| Compound | Space group | Functional | Nearest-neighbour bond length d(Zr–Ru) [Å] | Nearest-neighbour bond length d(Zr–Ir) [Å] | Nearest-neighbour bond length d(Y–Ir) [Å] |
|---|---|---|---|---|---|
| YZrRuIr | P4mm | r²SCAN | 2.80 | 2.83 | 2.98 |